Calculated properties

- ordered GaSb0.25As0.75 (Cmc2_1): HSE06 hybrid DFT theoretical band gap 0.88 eV; vs experiment: GaSb0.25As0.75 (alloy, F-43m): band gap = 1.08 eV (film, 300 K, photoemission)
- L12-ordered PtFe3, uniaxial strain ∥ [110]: +1.5%: PBEsol+DMFT theoretical band gap 0.00 eV
- C2H12F6N6Ti (C2/m), pressurized to 2 GPa: v2-sregTM theoretical band gap 2.76 eV
- Ge2SiN4 (I-42d), uniaxial strain ∥ [001]: +2%: HSE06 hybrid DFT theoretical band gap 4.34 eV
- cesium nickel rhodium chloride CsNiRhCl6 (P-31m), sheared by +4.5% between the [11-20] and [1-100] axes: DFT (PBEsol) theoretical band gap 0.00 eV
- NaCs2SbBr6 (Fm-3m): HSE06 hybrid DFT theoretical band gap 3.21 eV
- La2CrAlO6 (P4/mmm): M05-2X (remark: not the ground state) theoretical band gap 7.58 eV
- ordered GeS0.4Se0.6 (I4/mmm): HSE06 hybrid DFT theoretical band gap 0.15 eV
- Cs2MgPbP2 (P-4m2): HLE17 theoretical band gap 0.00 eV
- barium cobalt oxide Ba3Co2O6 (I4/mmm): HSE06 hybrid DFT theoretical band gap 0.00 eV
- ReHf2S3Se3 (Cm), (001)-plane biaxial strain: +1%, cell clamped out of plane: HSE06+D3(BJ) theoretical band gap 0.00 eV
- B4P3As (R3m): GW (G₀W₀@r2SCAN) theoretical band gap 1.74 eV
- lutetium iridium oxide Lu3IrO6 (R-3), fixed Sc3IrO6 cell: HSE06 hybrid DFT theoretical band gap 4.21 eV
- ordered Ba0.25Sr0.75AuPb (C2/m): WC theoretical band gap 0.00 eV
- α-tetrathiafulvalene (C6H4S4): GW (G₀W₀@r2SCAN) theoretical band gap 3.14 eV
- Bi2Te3O10 (C2/c): HSE06 hybrid DFT theoretical band gap 3.99 eV